| formula | theory | remark | 0 K thermochemical threshold energy [eV] |
|---|---|---|---|
| the gas-phase dissociative electron attachment e⁻ + MoCl(CO)5 → Mo(CO)5 + Cl⁻ | ωB97M-V//ωB97X-D3(BJ) | not checked against measurements | -0.76 |
| gas-phase dissociative electron attachment e⁻ + SiCl2(NEtMe) → SiCl(NEtMe)⁻ + Cl | CCSD(T)//ωB97X-D3(BJ) | not checked against measurements | 2.42 |
| gas-phase dissociative electron attachment e⁻ + Pd(allyl)(OH) → Pd(allyl)⁻ (rearranged) + OH | PBE0-D3(BJ)//ωB97X-D3(BJ) | not checked against measurements | 2.39 |
| the gas-phase ion-pair formation e⁻ + ZrH3Cl → ZrH2Cl⁺ + H⁻ + e⁻ | r²SCAN-D4//ωB97X-D3(BJ) | not checked against measurements | 9.78 |